Computed values

Crystal, Symmetry, Case, Method, Result
Co9NbTaTi, Amm2, "+2% uniaxial strain along [100], other dimensions held", DFT-PBE, "uniaxial stress, positive in tension 4.345 GPa"
ordered CdS0.8Se0.2, R3m, +0.8% biaxial strain in the (10-10) plane, Stillinger-Weber (force field), volume 25.7 Å³/atom
Al3As2Sb, Imm2, -, PET-MAD-S 1.6 (machine-learned potential), lowest optical phonon at the zone centre (negative if imaginary) 78.21 cm⁻¹
SnTiPb2O6, Fm-3m, +1% uniaxial strain along [110], DFT-PBE, computed smallest direct gap 2.583 eV
Sn3TiSe8, P-3m1, +1% uniaxial strain along [1-100], PBE+D3(BJ), "energy relative to the unstrained cell 0.704 meV/atom; uniaxial stress, positive in tension 0.928 GPa"
Ni2Co2Ti3Si5, Pmm2, "+3% biaxial strain in the (001) plane, other dimensions held", DFT-PBE, mean distance to the nearest neighbour 2.415 Å; shortest distance from Ti to its first shell of neighbours 2.400 Å; longest distance from Ti to its first shell of neighbours 3.044 Å
Ga6PAs2Sb3, Pm, +0.5% uniaxial strain along [010], DFT-PBEsol, lattice constant a 7.154 Å; lattice constant b 4.166 Å; lattice constant c 10.13 Å; density 5.304 g/cm³; mean distance to the nearest neighbour 2.472 Å; shortest distance from P to its first shell of neighbours 2.349 Å
AuTlP2, R3m, -, BLYP, density of states within about 0.2 eV of the Fermi level 0.614 states/eV per atom; mean Fermi velocity 5.795 10⁵ m/s